potassium strontium osmium oxide (K2SrOsO6) [Fm-3m] by PBEsol -> lowest zone-centre optic mode frequency (negative when imaginary) -67.23 cm^-1
intermetallic RhCuAg3 [Cm] by optB88-vdW -> formation energy from the elements 0.17 eV per atom